Calculated properties

## trigonal NbSiC₂ [P3m1]
PET-OMat-S (machine-learned potential) results
lowest optical phonon at the zone centre (negative if imaginary): 29.83 cm⁻¹

## cadmium chloride, nanosheet, uniaxially strained in-plane by +3%, normal to a shortest lattice vector, remaining dimensions unchanged
SevenNet-0+D3(BJ) (machine-learned potential) results
lowest optical phonon at the zone centre (negative if imaginary): 108.9 cm⁻¹

## Lu2HfSiO7 [Cm]
SevenNet-0 (machine-learned potential) results
lowest optical phonon at the zone centre (negative if imaginary): 77.46 cm⁻¹

## trigonal ZnMgPI [P3m1], (0001)-plane biaxial strain: -0.8%
PET-OMat-S (machine-learned potential) results
lowest optical phonon at the zone centre (negative if imaginary): 54.14 cm⁻¹

## orthorhombic InCrF₅ [Immm]
MACE-MPA-0 (machine-learned potential) results
lowest optical phonon at the zone centre (negative if imaginary): -185.1 cm⁻¹

## InGaTe2 [I4/mcm], +2.4% biaxial strain in the (001) plane
PBEsol results
lowest optical phonon at the zone centre (negative if imaginary): -31.11 cm⁻¹

## orthorhombic barium hydride [Pnma]
PBEsol results
lowest optical phonon at the zone centre (negative if imaginary): 61.02 cm⁻¹
mean electronic relative permittivity: 4.590

## tetragonal VTaC₂ [P4/mmm]
PET-OMat-S (machine-learned potential) results
lowest optical phonon at the zone centre (negative if imaginary): 200.0 cm⁻¹

## tetragonal Ga₃Nb [I4/mmm], 15 GPa
r2SCAN results
lowest optical phonon at the zone centre (negative if imaginary): 105.2 cm⁻¹

## epsilon-FeSi [P213]
r2SCAN results
lowest optical phonon at the zone centre (negative if imaginary): 231.8 cm⁻¹

## In2PN [R3m]
PBE results
lowest optical phonon at the zone centre (negative if imaginary): 61.43 cm⁻¹

## orthorhombic PdInRbO₃ [Imm2]
MACE-MPA-0 (machine-learned potential) results
lowest optical phonon at the zone centre (negative if imaginary): -249.9 cm⁻¹